According to r2SCAN with half a core hole, the O atom (of those within 4 Å) whose 1s level changes most at an O vacancy (charge 0) in amorphous InZnO_x (In/Zn = 5/1) (remark: such values missed their lab check; a learned potential made the glass; most sites may ionize in a larger cell; some sites aren't minima in HSE06; some sites include a lasting rearrangement of the glass) has an E_centroid (O K-edge XAS, 528–548 eV, 1 eV broadening, calibrated to expt. ZnO peak, avg. of the 3 sites bonded to 2 In + 2 Zn) of 538.54 eV, a site-averaged O K-edge XANES centroid for O coordinated by 3 In (4 sites, range 528–548 eV, broadening 1 eV, aligned to the experimental ZnO peak) of 538.42 eV, an E_centroid (O K-edge XAS, 528–548 eV, 1 eV broadening, calibrated to expt. ZnO peak, avg. of the 8 sites bonded to 3 In + 1 Zn) of 538.26 eV, a site-averaged O K-edge XANES centroid for O coordinated by 4 In (4 sites, range 528–548 eV, broadening 1 eV, aligned to the experimental ZnO peak) of 538.06 eV, an O K-edge XAS onset shift vs. the same atom without the defect (mean of 21 sites) of -0.35 eV and an edge-onset shift ΔE in the O K-edge absorption spectrum versus the same atom in the defect-free host, lowest of 21 sites of -0.81 eV.

At the LAK with a full core hole on r2SCAN geometries level, a random O atom in low-density amorphous InGaZnO4 (5.53 g/cm³) (free of defects) (remark: such values missed their lab check; a learned potential made the glass) shows an E_centroid (O K-edge XAS, 528–548 eV, 1 eV broadening, calibrated to expt. ZnO peak, avg. of the 5 sites bonded to 2 Ga + 1 Zn) of 538.65 eV, an E_centroid (O K-edge XAS, 528–548 eV, 1 eV broadening, calibrated to expt. ZnO peak, avg. of the 5 sites bonded to 1 Ga + 2 Zn) of 538.58 eV, an E_centroid (O K-edge XAS, 528–548 eV, 1 eV broadening, calibrated to expt. ZnO peak, avg. of the 4 sites bonded to 1 Ga + 3 Zn) of 538.51 eV, an O K-edge XAS centroid (528–548 eV, 1 eV broadening, calibrated to the measured ZnO peak, averaged over the 5 O sites bonded to 2 In, 1 Ga and 1 Zn) of 538.39 eV and an E_centroid (O K-edge XAS, 528–548 eV, 1 eV broadening, calibrated to expt. ZnO peak, avg. of the 5 sites bonded to 2 In + 2 Zn) of 538.25 eV.

At the r2SCAN with a full core hole level, the O atom (of those within 4 Å) whose 1s level changes most at an O vacancy (charge +2) in amorphous InZnO_x (In/Zn = 1/5) (remark: such values missed their lab check; a learned potential made the glass; some sites aren't minima in HSE06; some sites include a lasting rearrangement of the glass) shows an E_centroid (O K-edge XAS, 528–548 eV, 1 eV broadening, calibrated to expt. ZnO peak, avg. of the 11 sites bonded to 1 In + 3 Zn) of 538.50 eV, a site-averaged O K-edge XANES centroid for O coordinated by 4 Zn (9 sites, range 528–548 eV, broadening 1 eV, aligned to the experimental ZnO peak) of 538.61 eV, an O K-edge XAS onset shift vs. the same atom without the defect (mean of 25 sites) of -0.13 eV, an edge-onset shift ΔE in the O K-edge absorption spectrum versus the same atom in the defect-free host, lowest of 25 sites of -1.79 eV, an O K-edge absorption onset shift relative to the same atom without the defect, maximum over 25 sites of 0.48 eV and a 1σ spread in the O K-edge onset shift across 25 sites of 0.44 eV.

According to r2SCAN with a full core hole, a random O atom in amorphous indium gallium zinc oxide with an atomic ratio of In:Ga:Zn = 3:1:2 (free of defects) (remark: such values missed their lab check; a learned potential made the glass) has an E_centroid (O K-edge XAS, 528–548 eV, 1 eV broadening, calibrated to expt. ZnO peak, avg. of the 5 sites bonded to 2 In + 1 Zn) of 538.46 eV, an E_centroid (O K-edge XAS, 528–548 eV, 1 eV broadening, calibrated to expt. ZnO peak, avg. of the 4 sites bonded to 2 In + 2 Zn) of 538.28 eV, a site-averaged O K-edge XANES centroid for O coordinated by 3 In (5 sites, range 528–548 eV, broadening 1 eV, aligned to the experimental ZnO peak) of 538.37 eV, an E_centroid (O K-edge XAS, 528–548 eV, 1 eV broadening, calibrated to expt. ZnO peak, avg. of the 3 sites bonded to 3 In + 1 Ga) of 538.44 eV, an E_centroid (O K-edge XAS, 528–548 eV, 1 eV broadening, calibrated to expt. ZnO peak, avg. of the 11 sites bonded to 3 In + 1 Zn) of 538.29 eV and an O K-edge XAS centroid (528–548 eV, 1 eV broadening, calibrated to the measured ZnO peak, averaged over the 7 O sites bonded to 1 In, 1 Ga and 1 Zn) of 538.42 eV.